DFT-HSE06 gives a substitutional As impurity at the Zn site in lithium niobate-type zinc metagermanate (sublattice concentration 1/8) (remark: doubtful: it includes the strain energy of another functional's geometry) a substitution energy of 4.66 eV.
r2SCAN+D3(BJ)+SOC predicts that a substitutional Hf impurity at the Sc site in cubic Sc4Rh7Ge6 [Im-3m, #229] (sublattice concentration 1/8) has a substitution energy of 0.39 eV.
PET-OMat-S (machine-learned potential) gives Se substituting for As (site 2 of 6) in In3Ga5P2As6 [Cm] (1 in 18) a substitution energy of -0.13 eV.
MS-PBEl gives a substitutional As impurity at the Ni site (11-fold site) in hexagonal dinickel germanide [P63/mmc, #194] (sublattice concentration 1/24) (remark: doubtful: it includes the strain energy of another functional's geometry) a substitution energy of 2.48 eV.